Simulation summary

Sr2Ni2Zn (space group C2/c) by r2SCAN meta-GGA → density of states at the Fermi level 0.49 per eV per atom
Y₃Pt₂Si₃ (space group Cmcm, #63) by r2SCAN meta-GGA → density of states at the Fermi level 0.25 per eV per atom
Hf₆AuSb₂ (space group P6̄2m, #189) by r2SCAN meta-GGA → density of states at the Fermi level 0.55 per eV per atom
Cu₄Ag (space group Pmmn, #59) by r2SCAN meta-GGA → density of states at the Fermi level 0.27 per eV per atom
LaPdZn₃ (space group Cmcm, #63) by r2SCAN meta-GGA → density of states at the Fermi level 0.25 per eV per atom
Sc₆Ag₅Au (space group Cmmm, #65) by r2SCAN meta-GGA → density of states at the Fermi level 0.68 per eV per atom
PrCo₈P₅ (space group Pmmn, #59) by r2SCAN meta-GGA → density of states at the Fermi level 0.42 per eV per atom
Ni7Ga (space group P-6m2) by r2SCAN meta-GGA → density of states at the Fermi level 1.33 per eV per atom
CaZn₁₀Al₂ (space group Fmmm, #69) by r2SCAN meta-GGA → density of states at the Fermi level 0.22 per eV per atom
La₃NiRh₂In₂Sn (space group Amm2, #38) by r2SCAN meta-GGA → density of states at the Fermi level 0.61 per eV per atom
CrPd5Cu2 (space group Pbam) by r2SCAN meta-GGA → density of states at the Fermi level 0.53 per eV per atom
RbLiPaTe₄ (space group P2₁/m, #11) by r²SCAN+rVV10 → density of states at the Fermi level 0.15 per eV per atom
TiCuSi (space group Pnma, #62) by r2SCAN meta-GGA → density of states at the Fermi level 0.56 per eV per atom
La₂Ir₄GaSi₃ (space group P4̄m2, #115) by r2SCAN meta-GGA → density of states at the Fermi level 0.58 per eV per atom
La₅Ga₂Te₂ (space group Cmce, #64) by r²SCAN+rVV10 → density of states at the Fermi level 0.56 per eV per atom
MnCu₅Ge₂ (space group P4/mmm, #123) by r2SCAN meta-GGA → density of states at the Fermi level 0.29 per eV per atom